Simulation summary

r2SCAN+rVV10 run on TiRh3Zn2 intermetallic (space group Cmmm) finished: B0 = 212 GPa